First-principles data

## initially bare monoclinic ZrO2(-111), after replacing 5.3 O per nm² by 2 Cl each, 1.33 nm² cell
r2SCAN+rVV10 results
remark: a rebuilt layer, which a real surface needn't reach; from a provisional projection
mean Cl-Zr ICOHP (added Cl bonded to 2 Zr): -3.21 eV
mean Cl-Zr bond order ICOBI (added Cl bonded to 2 Zr): 0.51